Within HSE06, substitutional Sn on an In site with added H near the amorphous HfO2/amorphous In3GaZn2O8 interface (6.6 Å into the amorphous In3GaZn2O8 from interface 1) (remark: one site in one model; not checked against measurements) is found to have a passivation reaction energy at the midgap Fermi level of amorphous In3GaZn2O8, chemical potential set by H2 molecules (negative if exothermic) of -1.72 eV. Within r2SCAN, missing O atom with 2 H atoms added, near the boundary of amorphous Al2O3 on amorphous In3GaZn2O8 (0.4 Å into the amorphous In3GaZn2O8 from interface 1) (remark: one site in one model; a lower structure may be missing; the passivant doesn't stay bonded at the defect; not checked against measurements) is found to have a passivation reaction energy at the midgap Fermi level of amorphous In3GaZn2O8, chemical potential set by H2 molecules (negative if exothermic) of -2.22 eV. Within HISS, substitutional Ti on an Ga site with added H near the amorphous Al2O3/amorphous InGa3Zn2O8 interface (2.2 Å into the amorphous InGa3Zn2O8 from interface 1) (remark: one site in one model; not checked against measurements) is found to have a passivation reaction energy at the midgap Fermi level of amorphous InGa3Zn2O8, chemical potential set by H2 molecules (negative if exothermic) of -1.79 eV. Within r2SCAN, an In dangling bond (backed by two P and one O) with added H near the interface of Al2O3 on In-terminated InP(001) (0.4 Å into the InP from interface 1, the upper cation-terminated (001) face of InP against Al2O3) (remark: one site in one model; includes a wider rearrangement of the stack; a lower structure may be missing; not checked against measurements) is found to have a reaction energy ΔE of passivation by atom exchange with H2 molecules, for a Fermi level in the middle of the InP band gap (ΔE < 0 if exothermic) of 0.00 eV. Within HISS, a Si dangling bond (backed by two C and one N) with added H near the interface of nitrided SiO2 on 4H-SiC(11-20) (0.7 Å into the 4H-SiC from interface 2) (remark: one site in one model; a lower structure may be missing; the same calculation in HSE06 missed its lab check) is found to have a ΔE_rxn of passivation by atom exchange with molecular H2 (< 0 if exothermic, mid-gap Fermi level in 4H-SiC) of -1.73 eV. Within r2SCAN, substitutional N on an O site with added H near the amorphous HfO2/amorphous InGa3Zn2O8 interface (6.4 Å into the amorphous InGa3Zn2O8 from interface 1) (remark: one site in one model; the passivant doesn't stay bonded at the defect; not checked against measurements) is found to have a passivation reaction energy at the midgap Fermi level of amorphous InGa3Zn2O8, chemical potential set by H2 molecules (negative if exothermic) of -2.32 eV. missing O atom with 2 H atoms added, near the boundary of amorphous HfO2 on amorphous InGaZn4O7 (6.7 Å into the amorphous InGaZn4O7 from interface 1) was studied in r2SCAN (remark: one site in one model; a lower structure may be missing; the passivant doesn't stay bonded at the defect; includes a wider rearrangement of the stack; not checked against measurements), where its passivation reaction energy at the midgap Fermi level of amorphous InGaZn4O7, chemical potential set by H2 molecules (negative if exothermic) equals -1.64 eV. an O vacancy with added 2 H near the interface of amorphous Al2O3 on β-Ga2O3(-201) (1.1 Å into the amorphous Al2O3 from interface 1) was studied in r2SCAN (remark: one site in one model; a lower structure may be missing; includes a wider rearrangement of the stack; not checked against measurements), where its passivation reaction energy (negative if exothermic) exchanging atoms with H2 molecules (Fermi level at mid-gap of β-Ga2O3) equals -0.60 eV. Within HSE06, an O vacancy with added H near the interface of amorphous SiO2 on amorphous InGaZnO4 (model 2) (3.2 Å into the amorphous InGaZnO4 from interface 1) (remark: one site in one model; a nearby site is lower; a lower state of another sort isn't counted; a lower structure may be missing; the passivant doesn't stay bonded at the defect; includes a wider rearrangement of the stack; an unsure charge correction; not checked against measurements) is found to have a passivation reaction energy at the midgap Fermi level of amorphous InGaZnO4, chemical potential set by H2 molecules (negative if exothermic) of -3.36 eV. substitutional Hf on an Ga site with added H near the amorphous HfO2/amorphous InGaZnO4 interface (2.9 Å into the amorphous InGaZnO4 from interface 1) was studied in HSE06 (remark: one site in one model; not checked against measurements), where its passivation reaction energy at the midgap Fermi level of amorphous InGaZnO4, chemical potential set by H2 molecules (negative if exothermic) equals -1.76 eV. Within HSE06, a Si dangling bond (backed by three O) with added H near the interface of nitrided SiO2 on Si(001) (5.9 Å into the amorphous SiO2 from interface 1) (remark: one site in one model; a lower structure may be missing; this method missed its lab check) is found to have an energy of passivation with H2 molecules as the source or sink of atoms (EF midway between the Si VBM and CBM, negative if exothermic) of -1.84 eV. an N dangling bond (backed by three Ga) with added H near the interface of Al2O3 on GaN(0001) (1.3 Å into the GaN from interface 2, the N face, (000-1), of GaN against Al2O3) was studied in r2SCAN (remark: one site in one model; a lower structure may be missing; not checked against measurements), where its reaction energy ΔE of passivation by atom exchange with H2 molecules, for a Fermi level in the middle of the GaN band gap (ΔE < 0 if exothermic) equals -2.07 eV. Within HISS, substitutional Sn on an Ga site with added H near the amorphous Al2O3/amorphous InGaZnO4 interface (2.5 Å into the amorphous InGaZnO4 from interface 1) (remark: one site in one model; includes a wider rearrangement of the stack; not checked against measurements) is found to have a passivation reaction energy at the midgap Fermi level of amorphous InGaZnO4, chemical potential set by H2 molecules (negative if exothermic) of -2.16 eV. C on Si's site with added H near the interface of HfO2/SiO2 on Si0.75Ge0.25(001) strained to Si (3.1 Å into the Si0.75Ge0.25 from interface 1, the upper (001) face of Si0.75Ge0.25 against SiO2) was studied in HSE06 (remark: one site in one model; not checked against measurements), where its reaction energy ΔE of passivation by atom exchange with H2 molecules, for a Fermi level in the middle of the Si0.75Ge0.25 band gap (ΔE < 0 if exothermic) equals 0.17 eV. a dangling bond on nitrogen bridging two silicon atoms, with hydrogen introduced, near the interface of a Si4O5N2 film on (001)-oriented Si (3.7 Å into the amorphous Si4O5N2 from interface 2) was studied in HISS (remark: one site in one model; a lower structure may be missing; not checked against measurements), where its energy of passivation with H2 molecules as the source or sink of atoms (EF midway between the Si VBM and CBM, negative if exothermic) equals -2.48 eV. an O vacancy with added 2 H near the interface of amorphous HfO2 on monolayer WSe2 (2.0 Å into the amorphous HfO2 from interface 1) was studied in HSE06+D3(BJ) (remark: one site in one model; the defect moves or rebonds away from this site; includes a wider rearrangement of the stack; a lower structure may be missing; not checked against measurements), where its passivation reaction energy (negative if exothermic) exchanging atoms with H2 molecules (Fermi level at mid-gap of monolayer WSe2) equals -0.56 eV. Within r2SCAN, a Ge dangling bond (backed by three Ge) with added H near the interface of nitrided GeO2 on Ge(001) (0.9 Å into the Ge from interface 2) (remark: one site in one model; a lower structure may be missing; not checked against measurements) is found to have an energy of passivation with H2 molecules as the source or sink of atoms (EF midway between the Ge VBM and CBM, negative if exothermic) of -0.31 eV. missing O atom with 2 H atoms added, near the boundary of amorphous Al2O3 on amorphous InGaZn4O7 (2.2 Å into the amorphous InGaZn4O7 from interface 1) was studied in HSE06 (remark: one site in one model; a lower structure may be missing; the passivant doesn't stay bonded at the defect; includes a wider rearrangement of the stack; not checked against measurements), where its passivation reaction energy at the midgap Fermi level of amorphous InGaZn4O7, chemical potential set by H2 molecules (negative if exothermic) equals -2.45 eV. Al substituting for In, with extra H, close to the interface of amorphous Al2O3 with bixbyite-type In2O3(001) (6.6 Å into the bixbyite In2O3 from interface 1) was studied in r2SCAN (remark: one site in one model; not checked against measurements), where its passivation reaction energy with respect to H2 molecules, with the Fermi level at midgap of bixbyite In2O3 (negative = exothermic) equals -1.33 eV. missing O atom with 2 H atoms added, near the boundary of amorphous HfO2 on amorphous In2O3 (1.3 Å into the amorphous In2O3 from interface 1) was studied in HSE06 (remark: one site in one model; a nearby site is lower; a lower state of another sort isn't counted; a lower structure may be missing; the passivant doesn't stay bonded at the defect; not checked against measurements), where its passivation reaction energy at the midgap Fermi level of amorphous In2O3, chemical potential set by H2 molecules (negative if exothermic) equals -3.06 eV. Within r2SCAN, an N dangling bond (backed by three Ga) with added H near the interface of SiO2 on GaN(1-100) (1.0 Å into the GaN from interface 1) (remark: one site in one model; a lower structure may be missing; not checked against measurements) is found to have a reaction energy ΔE of passivation by atom exchange with H2 molecules, for a Fermi level in the middle of the GaN band gap (ΔE < 0 if exothermic) of -2.29 eV. Within r2SCAN, an N dangling bond (backed by three Ga) with added H near the interface of Al2SiO5 on GaN(0001) (1.3 Å into the GaN from interface 2, the N face, (000-1), of GaN against Al2SiO5) (remark: one site in one model; a lower structure may be missing; not checked against measurements) is found to have a reaction energy ΔE of passivation by atom exchange with H2 molecules, for a Fermi level in the middle of the GaN band gap (ΔE < 0 if exothermic) of -2.10 eV. an O dangling bond (backed by two Hf) with added H near the interface of amorphous HfO2 on monolayer WS2 (1.2 Å into the amorphous HfO2 from interface 1) was studied in r²SCAN+rVV10 (remark: one site in one model; a lower structure may be missing; not checked against measurements), where its passivation reaction energy (negative if exothermic) exchanging atoms with H2 molecules (Fermi level at mid-gap of monolayer WS2) equals -1.58 eV. an N dangling bond (backed by two Si) with added H near the interface of Si3N4 on Si(001) (4.4 Å into the amorphous Si3N4 from interface 1) was studied in r2SCAN (remark: one site in one model; a lower structure may be missing; not checked against measurements), where its energy of passivation with H2 molecules as the source or sink of atoms (EF midway between the Si VBM and CBM, negative if exothermic) equals -1.50 eV. Cl on S's site with added H near the interface of amorphous HfO2 on monolayer MoS2 (1.3 Å into the monolayer MoS2 from interface 1) was studied in HISS (remark: one site in one model; not checked against measurements), where its passivation reaction energy (negative if exothermic) exchanging atoms with H2 molecules (Fermi level at mid-gap of monolayer MoS2) equals -1.57 eV. an O vacancy with added H near the interface of amorphous HfO2 on amorphous SiO2 (0.3 Å into the amorphous HfO2 from interface 1) was studied in r2SCAN (remark: one site in one model; a lower structure may be missing; not checked against measurements), where its passivation reaction energy at the midgap Fermi level of amorphous HfO2, chemical potential set by H2 molecules (negative if exothermic) equals -0.86 eV. Within r2SCAN, an N dangling bond (backed by two Si) with added H near the interface of SiO2 on Si3N4 (2.9 Å into the amorphous Si3N4 from interface 2) (remark: one site in one model; a lower structure may be missing; not checked against measurements) is found to have a passivation reaction energy at the midgap Fermi level of amorphous Si3N4, chemical potential set by H2 molecules (negative if exothermic) of -1.43 eV. Within HSE06, a dangling bond on nitrogen bridging two silicon atoms, with hydrogen introduced, near the interface of a Si2N2O film on (001)-oriented Si (4.7 Å into the amorphous Si2N2O from interface 2) (remark: one site in one model; a lower structure may be missing; not checked against measurements) is found to have an energy of passivation with H2 molecules as the source or sink of atoms (EF midway between the Si VBM and CBM, negative if exothermic) of -1.97 eV.